optB88-vdW//rev-vdW-DF2 gives Si₂H₆ on N(CH₃)₂/Mo(110) at a precoverage of 4.5 N(CH₃)₂/nm² (1.12 nm² cell) (remark: the same calculation in rev-vdW-DF2 missed its lab check on clean surfaces; it may split as it lands) an adsorbate binding energy (negative = attractive) of -0.44 eV.